formula & symmetry & case & method & remark & result & expt. \\
\hline
Heusler AlCo2Nb & - & neutral H in an interstitial position, supercell size: 32 atoms, reference: pure elements & hybrid DFT (HSE06) & doubtful: it includes the strain energy of another functional's geometry & defect formation energy 0.1 eV & - \\
CuRu3Y2 & R-3m, #166 & neutral Cu-on-Ru antisite, 24 atoms/cell & DFT (r2SCAN) & - & mean outward shift of the defect site's first shell of neighbours -0.002 Å; largest shift of a host atom 0.051 Å & - \\
Pt2VSe6 & P-31m, #162 & In substituting for Pt, 16.7% In substitution & rVV10 & - & lattice constant a 6.525 Å; lattice constant c 5.471 Å; mean distance from the doped site to its 6 nearest neighbours 2.771 Å; change in volume per atom 2.560 % & - \\
Nb2C & P-3m1, #164 & - & BEEF-vdW & - & density of states within about 0.4 eV of the Fermi level 0.498 states/eV per atom & - \\
Y2Se3(001) slab & Fddd, #70 & 12.1 Å thin film & DFT (LDA) & doubtful: it includes the strain energy of another functional's geometry & surface energy 0.6 J/m2 & - \\
C14 Cr2Ti(10-10) slab & P6_3/mmc, #194 & 12.5 Å thin film & DFT (r2SCAN) & - & density of states within about 0.2 eV of the Fermi level 0.950 states/eV per atom & - \\
Al2ScLa & Fm-3m, #225 & neutral vacant La site, supercell size: 32 atoms, reference: pure elements & SCAN+rVV10 & doubtful: it includes the strain energy of another functional's geometry & defect formation energy 0.9 eV & - \\
Cs2NaTiCl6 & Fm-3m & (110) surface, 7.3 Å film & DFT (LDA) & doubtful: it includes the strain energy of another functional's geometry & surface energy 0.3 J/m2 & - \\
Sc4GeAs2Se & P2/m, #10 & - & hybrid DFT (HSE06) & doubtful: it includes the strain energy of another functional's geometry & energy of formation -1.5 eV/atom & - \\
Bi2Rh3S2 & R-3m, #166 & - & r²SCAN+SOC & - & density of states within about 0.4 eV of the Fermi level 0.560 states/eV per atom & - \\
YGa3 & C2/m & neutral He interstitial, 36-atom cell & N12 & - & density of states within about 0.4 eV of the Fermi level 0.325 states/eV per atom & - \\
VSnS2Se2 & Pm & P substituting for Se (site 1 of 4), 25% P & HSE06+D3(BJ) & - & density of states within about 0.4 eV of the Fermi level 0.109 states/eV per atom; spin polarisation near the Fermi level 50.14 %; net spin moment of the cell 3.124 μB; largest spin moment on one atom 1.819 μB & - \\
Ag2CuFr3Sb2 & C2/m, #12 & - & DFT (r2SCAN) & - & elastic Debye temperature 94.68 K & - \\
CrHfP(001) slab & Pnma, #62 & 11.2 Å thin film & vdW-DF-cx & - & density of states within about 0.2 eV of the Fermi level 0.756 states/eV per atom; spin polarisation near the Fermi level 19.15 %; largest spin moment on one atom 0.565 μB & - \\
InSc4YN6 & P3m1, #156 & neutral vacant N site (site 3 of 6), supercell size: 36 atoms, reference: pure elements & DFT (r2SCAN) & - & defect formation energy 3.9 eV & - \\
Ni2CoMoSi5 & Imm2, #44 & - & hybrid DFT (HSE06) & - & calculated band gap 0.0 eV & - \\
Ta2Se & - & two-dimensional (2D) nanosheet & optB88-vdW & - & work function 3.9 eV & - \\
Ni3MgB & Pm-3m, #221 & neutral vacant B site, 35 atoms/cell & hybrid DFT (HSE06) & doubtful: the average over energy may be far from the value at the Fermi level itself, and can even change the other way & density of states within about 0.4 eV of the Fermi level 0.391 states/eV per atom & - \\
IrTaGe(110) slab & F-43m, #216 & 10.5 Å thin film & DFT-PBEsol & - & surface energy 2.6 J/m2 & - \\
Ag3AsS4(100) slab & Pmn2_1, #31 & 15.5 Å thin film & DFT-PBEsol & - & ionization energy 5.6 eV & - \\
NiMg5 & P4/mmm, #123 & - & DFT-PBEsol & - & volume 19 Å³/atom & - \\
WSTe & - & neutral vacant S site in a sheet, 36 atoms/cell & hybrid DFT (HSE06) & - & height between the outermost atoms 3.693 Å; mean outward shift of the defect site's first shell of neighbours -0.045 Å; largest shift of a host atom 0.136 Å & - \\
MoSi2-type AlAu2(101) slab & - & 9.3 Å thin film & hybrid DFT (HSE06) & - & calculated band gap 0.0 eV & bulk AlAu2 (phase not stated): band gap 0 eV (metallic, no gap) \\
B4PAsBi2 & R3m & - & hybrid DFT (HSE06) & - & lattice constant a 6.188 Å; lattice constant b 3.573 Å; lattice constant c 11.92 Å; density 7.257 g/cm³; mean distance to the nearest neighbour 2.090 Å; mean distance from Bi to its 4 nearest neighbours 2.282 Å & - \\
MoV3Ta2 & R-3m, #166 & - & OFR2 & doubtful: it includes the strain energy of another functional's geometry & energy of formation -0.2 eV/atom & - \\
MoTi4Zr2N7(100) slab & C2/m, #12 & 9.6 Å thin film & DFT (r2SCAN) & - & work function 2.9 eV & - \\
Ta2S3(110) slab & P2_1/m, #11 & 8.6 Å thin film & DFT (r2SCAN) & - & mean distance to the nearest neighbour 2.367 Å; distance between the film's outermost nuclei 7.877 Å; shortest distance between two atoms 2.268 Å & - \\
ordered Hf0.5Zr1.5Pd(110) slab & P4mm, #99 & 9.3 Å thin film & DFT (r2SCAN) & - & surface energy 1.8 J/m2 & - \\
Mo2Re2S5Te3 & Pm & - & r²SCAN+D3(BJ) & - & volume 20 Å³/atom & - \\
NaCaCoH6 & F-43m & (110) surface, 9.8 Å film & hybrid DFT (HSE06) & - & calculated smallest direct gap 4.306 eV & - \\
IrPTe & Pca21 & - & DFT (r2SCAN) & - & mean electron mass 0.61 m_e & - \\
Bi3Pd12Cr & P4/mmm, #123 & neutral Pd-on-Bi antisite (site 2 of 2), 32 atoms/cell & BEEF-vdW & - & density of states within about 0.4 eV of the Fermi level 0.806 states/eV per atom; spin polarisation near the Fermi level 27.83 %; net spin moment of the cell 6.877 μB; largest spin moment on one atom 3.352 μB & - \\